r2SCAN+rVV10 predicts that the reaction [C6H5N]H* + Ru(EtCp)2 → [C6H5N]Ru(EtCp)* + EtCpH (Ru(EtCp)2 = bis(ethylcyclopentadienyl)ruthenium) at a full inhibitor layer of aniline (bound by aniline + OH* → C6H6N* + H2O; 3.8 per nm²), less one molecule per cell, on amorphous RuO2 film on Ru(0001) bearing 3.8 OH/nm² (model of the native oxide on Ru) (1.57 nm² cell) (remark: not checked against measurements; its electronic state is in doubt; one patch of a glass that a learned potential made) has a reaction energy from the separated reactants to the adsorbed products of 1.01 eV and a ΔE_r for non-interacting reactants going to non-interacting products of 0.93 eV.
HSE06-D3(BJ)//r2SCAN+rVV10 predicts that the reaction Si(nPr)(OMe)3 → Si(nPr)(OMe)2* + OMe* (Si(nPr)(OMe)3 = trimethoxy(propyl)silane) on wurtzite CoO(0001) with 5.7 bridging OH per nm² (a model of cobalt's native oxide) (1.40 nm² cell) (remark: not checked against measurements) has an energy of the adsorbed products relative to the separated reactants, with surface annealing of -2.14 eV.
r2SCAN+rVV10 predicts that the reaction Ru(PhEt)(Et-chd) → Ru(PhEt)* + Et-chd* (with further changes of bonds; Ru(PhEt)(Et-chd) = (1-ethyl-1,4-cyclohexadiene)(ethylbenzene)ruthenium) on clean C54-TiSi2(001) surface (1.57 nm² cell) (remark: not checked against measurements; other bonds change too; the slab has a lower form) has a reaction energy from the separated reactants to the adsorbed products of -3.45 eV.
rev-vdW-DF2//r2SCAN+rVV10 predicts that the reaction O-H* + Ru(EtCp)2 → O-Ru(EtCp)* + EtCpH (Ru(EtCp)2 = bis(ethylcyclopentadienyl)ruthenium) at a full inhibitor layer of (tert-butyl)(dimethylamino)dimethylsilane (bound by SiMe2(tBu)(NMe2) + H* → SiC6H15* + C2H7N; 2.1 per nm²) on a-SiO2 with a surface OH coverage of 4.1 per nm² (1.45 nm² cell) (remark: not checked against measurements; one patch of a glass that a learned potential made; the slab has a lower form) has a reaction energy from the separated reactants to the adsorbed products of 1.68 eV.
HSE06-D3(BJ)//r2SCAN+rVV10 gives the reaction MoO2Cl2 → MoO2Cl* + Cl* on amorphous HfO2 with 6.7 F per nm² (1.19 nm² cell) (remark: not checked against measurements; one patch of a glass that a learned potential made; the slab has a lower form) a reaction energy from the separated reactants to the adsorbed products of -1.71 eV.
optB88-vdW//r2SCAN+rVV10 predicts that the reaction [C5H7O2]* + Ru(cymene)(chd) → [C5H7O2]Ru(cymene)* + chd (Ru(cymene)(chd) = (1,3-cyclohexadiene)(p-cymene)ruthenium) at a full inhibitor layer of acetylacetone (enol) (bound by Hacac → C5H7O2* + ½ H2; 3.4 per nm²), less one molecule per cell, on pristine TiN(100) (1.78 nm² cell) (remark: not checked against measurements; a spectator ligand has slipped on or left its metal) has a ΔE_r for non-interacting reactants going to non-interacting products of 2.11 eV.
ωB97M-V//r2SCAN+rVV10 gives the reaction Ge-H* + Ru(dmbd)(CO)3 → Ge-Ru(CO)3(dmbd·H)* (Ru(dmbd)(CO)3 = tricarbonyl(2,3-dimethylbutadiene)ruthenium) on Si0.5Ge0.5(100)-(2×1), with one H on each dimer atom (1.22 nm² cell) (remark: not checked against measurements; one random arrangement of the alloy) a reaction energy from the separated reactants to the adsorbed products of -0.58 eV.
r2SCAN+rVV10 predicts that the reaction MoF5* + H2 → MoHF4* + HF on Cu2O(100) bearing 5.6 bridging OH per nm², as a model of copper's native oxide, with the product of MoF6 reacting at O-H* to give O-MoF5* and HF (1.43 nm² cell) (remark: not checked against measurements; other bonds change too; the precursor's own reaction is doubtful) has a ΔE_r for non-interacting reactants going to non-interacting products of 1.62 eV and a desorption energy of the gaseous by-product of 0.73 eV.
optB88-vdW//r2SCAN+rVV10 gives the reaction MoO2(acac)2 → MoO(acac)2* + O* (MoO2(acac)2 = bis(acetylacetonato)dioxomolybdenum) on bare Ru(0001) (1.57 nm² cell) (remark: not checked against measurements; other bonds change too) a reaction energy from the separated reactants to the adsorbed products of -3.19 eV.
optB88-vdW//r2SCAN+rVV10 predicts that the reaction Ru(EtCp)2 → C14H17Ru* + H* (by C-H scission; Ru(EtCp)2 = bis(ethylcyclopentadienyl)ruthenium) on bare (111) face of rhodium (0.99 nm² cell) (remark: not checked against measurements; its electronic state is in doubt; r2SCAN+rVV10's magnetism here may be an artefact) has an energy of the adsorbed products relative to the separated reactants, with surface annealing of -2.41 eV.
optB88-vdW//r2SCAN+rVV10 predicts that the reaction [C4H9O3P]H* + Hf(NMe2)4 → [C4H9O3P]Hf(NMe2)3* + HNMe2 (Hf(NMe2)4 = tetrakis(dimethylamido)hafnium) at a full inhibitor layer of butylphosphonic acid (bound by BuPO3H2 + OH* → PC4H10O3* + H2O; 1.4 per nm²), less one molecule per cell, on amorphous WO3 with 4.1 OH per nm² (a model of tungsten's native oxide) (1.46 nm² cell) (remark: not checked against measurements; may be too low, as electrons probably enter the slab's coarsely sampled conduction band; one patch of a glass that a learned potential made) has a ΔE_r for non-interacting reactants going to non-interacting products of -1.89 eV.
optB88-vdW//r2SCAN+rVV10 predicts that the reaction SiH3(NSi2H6) → SiH2(NSi2H6)* + H* at a full inhibitor layer of butanethiol (bound by BuSH → C4H9S* + ½ H2; 6.1 per nm²), less one molecule per cell, on bare Cu(111) (1.48 nm² cell) (remark: not checked against measurements) has a reaction energy from the separated reactants to the adsorbed products of 0.53 eV.
ωB97M-V//r2SCAN+rVV10 predicts that the reaction C4H10O3P* + H2 → BuPO3H2 + H* at a full inhibitor layer of butylphosphonic acid (bound by BuPO3H2 + OH* → PC4H10O3* + H2O; 3.4 per nm²) on a-MoO3 with 4.1 OH/nm² (Mo native oxide model) (1.46 nm² cell) (remark: r2SCAN+rVV10 missed its lab check on layers' densities and losses; one patch of a glass that a learned potential made; the reference surface relaxed to a lower form) has a ΔE_r for non-interacting reactants going to non-interacting products of 1.87 eV.
r2SCAN+rVV10 gives the reaction O-H* + MoO2Cl2 → O-MoO2Cl* + HCl at a full inhibitor layer of butylsilane (bound by SiH3(nBu) + H* → SiC4H11* + H2; 2.7 per nm²), less one molecule per cell, on amorphous Al2O3 with 7.2 OH per nm² (1.11 nm² cell) (remark: not checked against measurements; one patch of a glass that a learned potential made; the slab has a lower form) a reaction energy from the separated reactants to the adsorbed products of -0.59 eV.
HSE06-D3(BJ)//r2SCAN+rVV10 gives the reaction [C6H6N]* + MoCl5 → Cl* + [C6H6N]MoCl4 at a full inhibitor layer of aniline (bound by aniline + OH* → C6H6N* + H2O; 3.3 per nm²) on hydroxylated hexagonal La2O3(0001) (10.0 OH/nm²) (1.20 nm² cell) (remark: not checked against measurements; its electronic state is in doubt; other bonds change too; the slab has a lower form; the surface has many forms, and lower ones may exist) a reaction energy from the separated reactants to the adsorbed products of -3.13 eV.
r2SCAN+rVV10 gives the reaction Ru(tmm)(CO)3 → Ru(tmm)(CO)2* + CO (Ru(tmm)(CO)3 = tricarbonyl(trimethylenemethane)ruthenium) on β-Si3N4(0001) with 6.0 Si-H/nm² and 6.0 NH/nm² (1.50 nm² cell) (remark: not checked against measurements) a ΔE_r for non-interacting reactants going to non-interacting products of 1.14 eV.